Simulation summary

r2SCAN0 predicts that ordered Cd₀.₂Zn₀.₈O in I4̄m2 has an average volume per atom of 12.4 Å³ per atom.

optB88-vdW gives AuSBr in P1̄ an average volume per atom of 25.9 Å³ per atom.